crystal, symmetry, case, functional, remark, total magnetic moment per atom [μB/atom], observed
Co1 F6 Rb1, R-3m, -, DFT (PBEsol), -, 0.2, -
Ga4 Mn1, Im-3m, "+2% (001) biaxial strain, out-of-plane dimension fixed", HISS, -, 0.0, -
manganese telluride (MnTe), P42/mnm, -, DFT-LDA, not the ground state, 2.5, -
Al1 Mn1 Sn1, P42/mmc, in the MnGaAl lattice, r2SCAN meta-GGA, -, 0.7, -
Al1 Ce1 Ga1 Zn2, Imm2, -, rMS-RPBEl, -, 0.2, -
FePd2Cu, P4/mmm, +1.5% uniaxial strain along [001], rev-vdW-DF2, -, 0.9, -
Sr2Mn3As2O2, I-4m2, -, SOGGA, -, 0.5, -
vanadium monoselenide (VSe), P63/mmc, "-2.4% (0001) biaxial strain, out-of-plane dimension fixed", HSE06 hybrid DFT, not the ground state, 1.5, -
A15 Fe, Pm-3n, +2.4% biaxial strain in the (001) plane, HSE06 hybrid DFT, -, 3.0, unstrained Fe (bcc ferrite (α)): saturation moment per atom 2.22 μB
RbVCl3, P63/mmc, on the lattice of CsVCl3, r2SCAN meta-GGA, -, 0.6, -
Co2 Mo1, Fd-3m, -, r2SCAN meta-GGA, -, 1.4, -
Nb3CrC4, Pm-3m, +1% biaxial strain in the (001) plane, r2SCAN meta-GGA, -, 0.3, -
Cu2 Fe1 Ni1, P4mm, -, r²SCAN+SOC, -, 0.9, -
MnPd2In, Fm-3m, at 2.5 GPa, rMS-RPBEl, -, 1.1, -
Al2 Co2 Ni1, R3m, -, optPBE-vdW, -, 0.4, -
Ca2MnO3, Immm, -, BLYP, -, 0.0, -
Ag2 Mn1 S4 Sn1, I-42m, -, N12, -, 0.0, -
L12 VPd3, -, -, r²SCAN+rVV10, -, 0.3, -
Ag1 Fe1 O6 Sr2, R-3, -, DFT (PBEsol), -, 0.3, -
Cu2 Mn1 S1 Se3 Sn1, Cm, -, AM05, -, 0.6, -
Cu3 Ni3 Pt2, Fmmm, -, PBEsol+SOC, -, 0.1, -
Cl6 Fe1 Li1, P-1, -, DFT (PBEsol), -, 0.0, -
Co4 Rh1, I4/m, -, r²SCAN+rVV10, -, 1.7, -
Ge2 Mn1 Te4, C2/m, -, r2SCAN meta-GGA, -, 0.5, -